First-principles data

Hf4SnGeSi2O16 (P-4m2) was studied in DFT (PBE) (remark: doubtful: it includes the strain energy of another functional's geometry), where its formation energy per atom equals -2.8 eV per atom.
Within DFT (PBE), CdHgSTe (R3m) (remark: doubtful: it includes the strain energy of another functional's geometry) is found to have a formation energy per atom of -0.3 eV per atom.
Within SevenNet-0 (machine-learned potential), CaZn2Si2 (Imm2) is found to have a formation energy per atom of -0.2 eV per atom.
Pb3CdSeSTe2 (P1) was studied in PET-OMAD-S (machine-learned potential), where its formation energy per atom equals -0.4 eV per atom.
PtNiGe (Pmmn) was studied in RPBE (remark: doubtful: it includes the strain energy of another functional's geometry), where its formation energy per atom equals -0.2 eV per atom.
AlSc2N3 (Immm) was studied in AM05 (remark: doubtful: it includes the strain energy of another functional's geometry), where its formation energy per atom equals -1.6 eV per atom.
Within rSCAN, In3GaScAlN6 (Cm) (remark: doubtful: it includes the strain energy of another functional's geometry) is found to have a formation energy per atom of -0.7 eV per atom.
A sheet of PbGeSi6C6Sn2 (Pm) (1 layer) was studied in rVV10, where its formation energy per atom equals 0.3 eV per atom.
Within SevenNet-0 (machine-learned potential), CsKSe (F-43m) is found to have a formation energy per atom of -1.1 eV per atom.
GeSc2SeS3 (Imm2) was studied in DFT-LDA (remark: doubtful: it includes the strain energy of another functional's geometry), where its formation energy per atom equals -1.4 eV per atom.
orthorhombic germanium(II) selenide was studied in SCAN (remark: doubtful: it includes the strain energy of another functional's geometry), where its formation energy per atom equals -0.2 eV per atom. In experiments on GeSe (Pnma), the formation enthalpy is -50.3 kJ/mol (298.15 K, fluorine combustion calorimetry).
beta-Ga2O3 (C2/m) was studied in DFT-LDA (remark: doubtful: it includes the strain energy of another functional's geometry), where its formation energy per atom equals -2.2 eV per atom. In the lab, it shows a formation enthalpy of -1089.1 kJ/mol (monoclinic, 298 K).